DFT results

A freestanding [010]-oriented nanowire, 0.75 nm in diameter, of orthorhombic RhSi (Pnma) (Rh₅Si₅ per period, 10 atoms in total) was studied in PBEsol on rescaled r²SCAN geometries (remark: functionals differ widely on its moments; its moments gain little, and may vanish with more k-points), where its electronic density of states at the Fermi energy, N(EF) equals 0.589 states/(eV atom). the gas-phase dissociative ionization e⁻ + N2 → N⁺ + N + 2 e⁻ (parent molecule: nitrogen) was studied in PBE0-D3(BJ)//ωB97X-D3(BJ), where its thermochemical threshold Eth(0 K) equals 24.30 eV. Within B2GP-PLYP-D3(BJ)//ωB97X-D3(BJ), the gas-phase dissociative ionization e⁻ + InFCl2 → InFCl + Cl⁺ + 2 e⁻ (remark: not checked against measurements) is found to have a thermochemical threshold Eth(0 K) of 16.45 eV. Off-center O on Ru's site in Ru2Si (Pnma) (the 4c Ru site whose nearest neighbor is Si at 2.44 Å) was studied in RPBE + defect scattering theory (remark: not checked against measurements; another form has nearly the same energy), where its isotropic average of the dilute-limit defect resistivity per at.% equals 54.2 μΩ cm per at.%.